Q: What does PBE give for Co2ZrSi4 (Cmcm)?
A: The magnetic moment is 0.0 μB/atom.

Task: estimate the PBE result for NaI (P63/mmc).
Answer: magnetic moment 0.0 μB/atom

Q: What does r2SCAN give for Mn7CuO12 (Imm2)?
A: The magnetic moment is 0.8 μB/atom.

Task: estimate the r2SCAN result for AgGdLi8 (C2/m).
Answer: magnetic moment 0.0 μB/atom

Q: What does r2SCAN give for Mg4KGe2Sb (P4/mmm)?
A: The magnetic moment is 0.0 μB/atom.

Task: estimate the r2SCAN+U result for SmNiO3 (Pnma) (remark: 4f moments left out).
Answer: magnetic moment 0.2 μB/atom

Q: What does r2SCAN give for Tl2CrCl4 (I4/mmm)?
A: The magnetic moment is 0.6 μB/atom.

Task: estimate the r2SCAN+rVV10 result for GaK2F5 (P4/mmm).
Answer: magnetic moment 0.0 μB/atom